r²SCAN run on Tc4Os4CN (space group R-3m) finished: bulk modulus K = 390 GPa
G0W0@r²SCAN run on orthorhombic Fe2Co intermetallic (space group Cmcm), start: r²SCAN finished: G0W0 electron lifetime at 2 eV = 7.1 fs, G0W0 electron inelastic scattering length at 2 eV = 1.9 nm, G0W0 quasiparticle lifetime of holes 2 eV below the Fermi level = 11.6 fs, inelastic mean free path (IMFP) of 2 eV holes from G₀W₀ = 1.9 nm, G0W0 electron inelastic scattering length at 5 eV = 1.1 nm, majority-to-minority spin ratio of the inelastic mean free path of 2 eV electrons in the G₀W₀ approximation = 18.8
r²SCAN run on K5Li2Te2 (space group P4/nmm) finished: E_f = -0.83 eV atom⁻¹
r²SCAN run on HfTa4Ru (space group P4mm) finished: RMS Fermi velocity vF,rms = 5.22 10⁵ m/s, plasma frequency along the a axis = 6.64 eV, unscreened plasma frequency along b = 6.64 eV, intraband plasma frequency for c-axis polarisation = 3.38 eV
r²SCAN run on monoclinic Ti7Pd9Sb9 (titanium palladium antimonide) (space group C2) finished: net spin moment = 0.00 μB/atom
r²SCAN+rVV10 run on tetragonal Mg2HgTe3 (magnesium mercury telluride) (space group I-4m2) finished: E_f = -0.73 eV atom⁻¹
r²SCAN run on monoclinic Ba9La2Ti12O36 (barium lanthanum titanium oxide) (space group Cm) (remark: without LO-TO splitting) finished: top zone-centre optical mode = 806 cm^-1
r²SCAN run on orthorhombic ZnGaAlO4 (zinc gallium aluminum oxide) (space group Imma), (110) surface plane finished: valence band maximum below the vacuum level = 6.26 eV
r²SCAN run on orthorhombic Ga20Zn5O2N22 (space group Imm2) finished: mass per unit volume = 5.57 g/cc, energy above the lowest-energy combination of other phases = 59 meV/atom, crystal binding energy relative to isolated atoms = 4.19 eV atom⁻¹
HSE run on Mo2CrSi2B6P12 (space group C2) finished: E_f = -0.18 eV atom⁻¹
ensemble Monte Carlo (on r²SCAN's valleys corrected by HSE06) run on tetragonal Ga2AgAsS2 (space group P-4m2), bands: hse06, direction: fastest, kelvin: 300, field: 100, length: 50 finished: electron v_avg from x = 0 to 50 nm under an applied field of 100 kV/cm = 3.49 10⁷ cm/s, electron drift mobility in the field direction from Monte Carlo simulation = 1500 cm² V⁻¹ s⁻¹
r²SCAN run on tetragonal MgAl3 intermetallic (space group P4/mmm) finished: net spin moment = 0.00 μB/atom
r²SCAN run on cubic Co3RuN4 (cobalt ruthenium nitride) (space group P-43m) finished: bulk modulus K = 195 GPa
r²SCANh run on cubic TiGaAcBaO6 (space group F-43m) (remark: without LO-TO splitting) finished: top zone-centre optical mode = 767 cm^-1
r²SCAN run on rhombohedral Ge4SbPTe4 (space group R3m) finished: calculated VBM–CBM gap = 0.14 eV
HSE06, with r²SCAN's spin-orbit correction run on orthorhombic Ga5P3Se3 (space group Pmm2), wavelength: 430, thickness: 400, diameter: 20, bias: 0.8, gap: HSE06, bands: semilocal finished: calculated band gap energy Eg of the photodiode material = 1.60 eV
r²SCAN+rVV10 run on orthorhombic Li2RbI2Br (space group Pnma) finished: volume per atom = 33.7 Å³ per atom
r²SCAN, from the optical spectrum run on tetragonal Li3MgCu2Si2 (lithium magnesium copper silicide) (space group P-4m2) finished: ωp,intra = 5.35 eV
r²SCAN run on TiRhPt6BeSi (space group Imm2) finished: net spin moment = 0.00 μB/atom
r²SCAN run on monoclinic Y2MnO5 (yttrium manganese oxide) (space group C2/m) finished: volume per atom = 12.8 Å³ per atom
r²SCAN+rVV10 run on rhombohedral SnPbCuRh2Zr2Li (space group R3m) finished: mass per unit volume = 9.65 g/cc, energy above the lowest-energy combination of other phases = 49 meV/atom, crystal binding energy relative to isolated atoms = 5.08 eV atom⁻¹
anisotropic Eliashberg theory in r²SCAN run on hexagonal Ca3ZnAl2Si3 (calcium zinc aluminum silicide) (space group P-62m), spin-orbit: if heavy finished: anisotropic Eliashberg Tc (r2SCAN, with any spin-orbit correction) = 1.3 K
r²SCAN+rVV10 run on orthorhombic MgRbCsGeTe4 (space group I222) finished: E_f = -0.87 eV atom⁻¹
r²SCAN+U run on La3Cu2GaO9 (space group P-3c1) finished: largest atomic magnetic moment = 0.88 μ_B, Js = 0.00 T